Computed values

Task: estimate the HSE06 result for OH on Se's site in free-standing monolayer SnSe (puckered).
Answer: stable charge state at midgap Fermi level 1 e, highest stable charge state 1 e and q_min (stable charge states) -1 e

Task: estimate the dielectric-dependent range-separated hybrid r2SCAN result for Te substituting for S beside an empty S site in the other S sublayer of an unsupported 2H-MoS₂ monolayer.
Answer: stable charge state at midgap Fermi level 0.00 e, highest stable charge state 1 e and q_min (stable charge states) -1 e

Q: What does r2SCAN+rVV10 give for Fe_Mo with an adjacent Te vacancy in freestanding single-layer 2H-MoTe₂?
A: The stable charge state at midgap Fermi level is 0.00 e.

Q: What does HSE06 give for Cr adatom defect on a suspended 1T-HfS₂ monolayer?
A: The stable charge state at midgap Fermi level is 1 e, the highest stable charge state is 2 e and the q_min (stable charge states) is 0.00 e.